At the DFT (PBEsol) level, KGeF2Cl(0 1 0) (space group P21/m) (film thickness 11.7 Å) shows a VBM depth below vacuum of 5.9 eV.

At the HISS+SOC level, Sr4BiTe2Br(1 0 0) (space group I4/mmm) (film thickness 6.6 Å) shows a VBM depth below vacuum of 3.9 eV.

At the hybrid DFT (HSE06) level, InAlSe2(1 0 0) (space group I4/mcm) (film thickness 4.1 Å) (remark: doubtful) shows a VBM depth below vacuum of 5.8 eV.

According to mTASK, CsRbPdS2(0 1 0) (space group Imm2) (film thickness 11.0 Å) has a VBM depth below vacuum of 3.5 eV.

According to r²SCAN+rVV10, the (11-20) surface of CuAlSe2 (space group R3m) (9.9 Å film) has a VBM depth below vacuum of 5.1 eV.

At the HISS level, C substituting for B in a sheet of BSe (1 in 32) (remark: doubtful) shows a VBM depth below vacuum of 3.7 eV.

According to HISS, the (11-20) surface of BaReF6 (space group R-3m) (7.5 Å film) has a VBM depth below vacuum of 8.0 eV.

According to PBEsol+D3(BJ), LiSrBi(1 0 0) (space group P4/nmm) (film thickness 7.2 Å) has a VBM depth below vacuum of 3.0 eV.

At the MS-PBEl level, an isolated sheet of MoTlOCl4 (space group C2) (2 monolayers) shows a VBM depth below vacuum of 6.3 eV.

According to optPBE-vdW, BaSrZn2Sn2(11-20) (space group P-3m1) (film thickness 4.6 Å) has a VBM depth below vacuum of 3.3 eV.

According to DFT (r2SCAN), the point defect Te_S[0] (site 1 of 2) in a sheet of In4S2Se3Te (periodic cell with 20 atoms) (remark: doubtful) has a VBM depth below vacuum of 5.9 eV.

At the BLYP+U level, Ti2AlO5(0 0 1) (space group Cmcm) (film thickness 9.7 Å) shows a VBM depth below vacuum of 3.2 eV.